DFT results

Formula	Symmetry	Method	Remark	Result
Cd3Hg3Se2TeS3	Cm	PET-OMAD-S (machine-learned potential)	-	arithmetic mean of the Voigt and Reuss shear moduli 14.06 GPa; Hill-averaged Young's modulus 38.68 GPa; highest Gamma-point phonon wavenumber of the calculated cell 267.9 cm-1; ΔH$_{mix}$ relative to Cd$_3$Hg$_3$Se$_2$Te$_4$ (Cm) and Cd$_3$Hg$_3$Se$_2$S$_4$ (Cm) 15.87 meV atom⁻¹; ν$_{VRH}$ 0.375; v$_L$ (polycrystal) 3.261 km s⁻¹
Na₂AgTlBr₆	R3	PET-OMat-S (machine-learned potential)	-	arithmetic mean of the Voigt and Reuss shear moduli 6.13 GPa; Hill-averaged Young's modulus 16.81 GPa; C$_{11}$ 30.13 GPa; C$_{12}$ 18.20 GPa; C$_{13}$ 16.94 GPa; C$_{33}$ 31.06 GPa
Ta3C2As	P63/mmc	PET-OMat-S (machine-learned potential)	-	arithmetic mean of the Voigt and Reuss shear moduli 131.3 GPa; Hill-averaged Young's modulus 332.5 GPa; C$_{11}$ 372.8 GPa; C$_{12}$ 118.4 GPa; C$_{13}$ 193.7 GPa; C$_{33}$ 395.9 GPa
tetragonal Zr$_2$Pt$_2$GaSb	I$\bar{4}$2d	PET-OMAD-S (machine-learned potential)	-	arithmetic mean of the Voigt and Reuss shear moduli 63.03 GPa; Hill-averaged Young's modulus 164.8 GPa; C$_{11}$ 211.2 GPa; C$_{12}$ 110.0 GPa; C$_{13}$ 108.6 GPa; C$_{33}$ 207.9 GPa
trigonal ordered Hf$_{0.25}$Zr$_{0.25}$Ti$_{0.5}$S$_2$	P3m1	MACE-MPA-0+D3(BJ) (machine-learned potential)	-	arithmetic mean of the Voigt and Reuss shear moduli 25.44 GPa; Hill-averaged Young's modulus 63.42 GPa; C$_{11}$ 152.1 GPa; C$_{12}$ 32.47 GPa; C$_{13}$ 13.10 GPa; C$_{33}$ 38.32 GPa
YAgZnAl2	I4mm	PET-MAD-S 1.6 (machine-learned potential)	-	arithmetic mean of the Voigt and Reuss shear moduli 35.49 GPa; Hill-averaged Young's modulus 93.31 GPa; C$_{11}$ 121.1 GPa; C$_{12}$ 51.25 GPa; C$_{13}$ 75.65 GPa; C$_{33}$ 109.0 GPa
Li5Ag3	Cmmm	PET-OMat-S (machine-learned potential)	doubtful: it relaxed to a cell whose proportions differ from the given one's by over 8%	arithmetic mean of the Voigt and Reuss shear moduli 9.42 GPa; Hill-averaged Young's modulus 25.69 GPa; ν$_{VRH}$ 0.364; v$_L$ (polycrystal) 3.119 km s⁻¹; polycrystalline shear wave velocity 1.442 km s⁻¹; Debye temperature (elastic) 190.3 K
tetragonal NaLi$_2$N	I$\bar{4}$m2	MACE-MPA-0 (machine-learned potential)	-	arithmetic mean of the Voigt and Reuss shear moduli 15.65 GPa; Hill-averaged Young's modulus 39.65 GPa; ν$_{VRH}$ 0.267
orthorhombic TiTa$_2$Ge$_2$Si$_4$	C222	MACE-MPA-0 (machine-learned potential)	-	arithmetic mean of the Voigt and Reuss shear moduli 128.9 GPa; Hill-averaged Young's modulus 317.9 GPa; ν$_{VRH}$ 0.234; v$_L$ (polycrystal) 6.701 km s⁻¹; polycrystalline shear wave velocity 3.951 km s⁻¹; Debye temperature (elastic) 529.5 K
tetragonal Cr$_6$ZnSi	P4/mmm	PET-OMat-S (machine-learned potential)	-	arithmetic mean of the Voigt and Reuss shear moduli 87.69 GPa; Hill-averaged Young's modulus 208.6 GPa; C$_{11}$ 243.6 GPa; C$_{12}$ 21.28 GPa; C$_{13}$ 70.33 GPa; C$_{33}$ 196.8 GPa
CdIn2GeSb2As2	Fmm2	PET-OMat-S+D3(BJ) (machine-learned potential)	-	arithmetic mean of the Voigt and Reuss shear moduli 21.61 GPa; Hill-averaged Young's modulus 56.50 GPa; highest Gamma-point phonon wavenumber of the calculated cell 234.5 cm-1; ΔH$_{mix}$ relative to CdIn$_2$GeAs$_4$ (I$\bar{4}$2m) and CdIn$_2$GeSb$_4$ (I$\bar{4}$2m) 17.12 meV atom⁻¹; ν$_{VRH}$ 0.307; v$_L$ (polycrystal) 3.727 km s⁻¹
rhombohedral ordered YSc$_{0.5}$Ga$_{0.5}$N$_2$	R3m	PET-OMAD-S+D3(BJ) (machine-learned potential)	-	arithmetic mean of the Voigt and Reuss shear moduli 88.82 GPa; Hill-averaged Young's modulus 230.2 GPa; C$_{11}$ 331.1 GPa; C$_{12}$ 136.9 GPa; C$_{13}$ 99.89 GPa; C$_{33}$ 356.1 GPa
cubic LiHfIrGe	F$\bar{4}$3m	PET-OMat-S (machine-learned potential)	-	arithmetic mean of the Voigt and Reuss shear moduli 68.40 GPa; Hill-averaged Young's modulus 178.6 GPa; C$_{11}$ 206.3 GPa; C$_{12}$ 127.0 GPa; C$_{44}$ 98.52 GPa; ν$_{VRH}$ 0.306
cubic ordered Al$_{0.25}$In$_{0.75}$N	P$\bar{4}$3m	PBEsol	-	arithmetic mean of the Voigt and Reuss shear moduli 64.62 GPa; Hill-averaged Young's modulus 169.5 GPa; highest Gamma-point phonon wavenumber of the calculated cell 631.8 cm-1; ΔH$_{mix}$ relative to AlN (F$\bar{4}$3m) and InN (F$\bar{4}$3m) 32.84 meV atom⁻¹; ν$_{VRH}$ 0.312; calculated Vickers hardness (empirical relation) 9.758 GPa
rhombohedral ordered LiCdP$_{0.5}$Sb$_{0.5}$	R3m	PBEsol	-	arithmetic mean of the Voigt and Reuss shear moduli 28.64 GPa; Hill-averaged Young's modulus 72.06 GPa; C$_{11}$ 86.74 GPa; C$_{12}$ 32.78 GPa; C$_{13}$ 27.37 GPa; C$_{33}$ 98.78 GPa
triclinic Lu$_3$ScS$_8$	P1	MACE-MPA-0 (machine-learned potential)	-	arithmetic mean of the Voigt and Reuss shear moduli 30.61 GPa; Hill-averaged Young's modulus 81.07 GPa; ν$_{VRH}$ 0.324; v$_L$ (polycrystal) 4.694 km s⁻¹; polycrystalline shear wave velocity 2.394 km s⁻¹; Debye temperature (elastic) 287.6 K